Computed values

[HSE] NaLi₃Be₄Sb₄ (space group I4mm, #107): formation energy referenced to the P4/nmm phases of NaBeSb and LiBeSb = 15.43 meV per atom
[HSE] NaLiBe₂Sb₂ (space group P4mm, #99): formation energy referenced to the P4/nmm phases of NaBeSb and LiBeSb = 16.71 meV per atom